Simulation summary

* the gas-phase oxidative addition Ru(C6H6) + SiH4 → RuH(C6H6)(SiH3): r²SCAN-D4//ωB97X-D3(BJ) (ωB97X-V for some structures) (remark: the same calculation in ωB97M-V missed its lab check on transition metals' reaction enthalpies) reaction enthalpy at 298 K -192.5 kJ/mol
* amorphous gallium zinc oxide (5:1 Ga:Zn) with one O replaced by N, charge -1, as a nitride ion, with N bonded to Ga at 1.80 Å, Ga at 1.81 Å, Ga at 1.87 Å: DFT (r2SCAN) (remark: a learned potential made the glass) highest harmonic wavenumber of the defect's atoms, with the host held 944 cm-1, Bader charge of that N -1.64 e